DFT results

LaYIrO5 (space group P4/m) by DFT-r2SCAN => density 7.40 g cm⁻³, decomposition energy (negative if stable) 68 meV atom⁻¹, cohesive energy per atom 6.35 eV per atom, density of states at the Fermi level 0.08 per eV per atom
VO$_{2}$·H$_{2}$O (space group C2/c, monoclinic) by r²SCAN+U => density 2.52 g cm⁻³, decomposition energy (negative if stable) 55 meV atom⁻¹; vs experiment: VO(OH)2 (duttonite, C2/c): density = 3.24 g/cm³
C$_{2}$In$_{4}$Ni (space group P$\bar{3}$, trigonal), spin polarization neglected by DFT-r2SCAN => density 6.56 g cm⁻³, cohesive energy per atom 4.26 eV per atom, density of states at the Fermi level 0.258 per eV per atom
CHf$_{6}$Zr$_{2}$ (space group P2$_{1}$/m, monoclinic) by DFT-r2SCAN => density 11.33 g cm⁻³, decomposition energy (negative if stable) 27 meV atom⁻¹, cohesive energy per atom 6.59 eV per atom, density of states at the Fermi level 0.58 per eV per atom
AgF$_{2}$MnO$_{4}$Sb (space group P$\bar{1}$, triclinic) by r²SCAN+U+rVV10 => density 6.15 g cm⁻³, decomposition energy (negative if stable) -4 meV atom⁻¹
trivanadium pentoxide (space group Cc, monoclinic) by r²SCAN+U => density 4.69 g cm⁻³, decomposition energy (negative if stable) -7 meV atom⁻¹; vs experiment: V3O5 (Magnéli phase, P2/c): density = 4.76 g/cm³
Bi$_{2}$CrS$_{6}$Sb (space group P2$_{1}$/m, monoclinic) by r²SCAN+rVV10 => density 5.81 g cm⁻³, decomposition energy (negative if stable) 18 meV atom⁻¹, cohesive energy per atom 3.57 eV per atom
Co$_{3}$Pd$_{9}$Te$_{8}$ (space group C2, monoclinic) by DFT-r2SCAN => density 8.56 g cm⁻³, decomposition energy (negative if stable) 76 meV atom⁻¹, cohesive energy per atom 3.71 eV per atom, density of states at the Fermi level 0.45 per eV per atom